BaIn$_4$GeSi$_2$ in P4/mmm was studied in r2SCAN, where its calculated band-gap energy equals 0.0 eV.

Ta$_3$W$_3$Mo$_2$ in Immm was studied in PET-OMat-S (machine-learned potential), where its V/N equals 17 Å3/atom.

Within r2SCAN, BaBiCuS$_3$ in Cmcm (remark: doubtful) is found to have a hole conductivity effective mass (directional harmonic mean) of 2.453 m_e.

C$_8$H$_4$Cr$_2$S$_8$P$_2$ in Cmce was studied in HSE06, where its calculated minimum direct band gap equals 2.021 eV and its hole conductivity effective mass (directional harmonic mean) equals 1.217 m_e.